Simulation summary

orthorhombic TlO4Cl, (010) face, 8.6 Å slab by PBEsol => specific surface energy 0.12 J m⁻²
YAlO3 (Pmc21), (010) surface, 11.3 Å film by HSE06 => specific surface energy 1.32 J m⁻²
CoPd2 (No. 139), (001) face, 11.1 Å slab by HSE06 (remark: doubtful: it includes the strain energy of another functional's geometry) => specific surface energy 1.15 J m⁻²
La3CSb (No. 194), (10-10) face, 18.1 Å slab by HISS (remark: doubtful: it includes the strain energy of another functional's geometry) => specific surface energy 0.54 J m⁻²
Fe4CoPd2Ni (No. 99), (110) face, 7.5 Å slab by PBEsol => specific surface energy 2.37 J m⁻²
MgSc2Se (No. 166), (11-20) face, 5.4 Å slab by LDA (remark: doubtful: it includes the strain energy of another functional's geometry) => specific surface energy 1.09 J m⁻²
GaAlP2 (No. 166), (0001) face, 12.9 Å slab by PBEsol => specific surface energy 1.52 J m⁻²
Mg3Y3IrPt2 (No. 189), (10-10) face, 12.6 Å slab by PBEsol => specific surface energy 1.28 J m⁻²
Na5HCl4 (I4/mmm), (100) surface, 5.9 Å film by HISS (remark: doubtful: it includes the strain energy of another functional's geometry) => specific surface energy 0.36 J m⁻²
PdAuIn2 (Fm-3m), (110) surface, 4.7 Å film by HSE06 (remark: doubtful: it includes the strain energy of another functional's geometry) => specific surface energy 0.60 J m⁻²
Y2Pd6Sb3 (No. 189), (10-10) face, 13.1 Å slab by r2SCAN (remark: doubtful: the cells may differ in a second way, such as a distortion that only some of them made, so their differences needn't come from the stated change) => specific surface energy 0.83 J m⁻²
TaH2 (Fm-3m), (111) surface, 5.2 Å film by HSE06 (remark: doubtful: it includes the strain energy of another functional's geometry) => specific surface energy 1.20 J m⁻²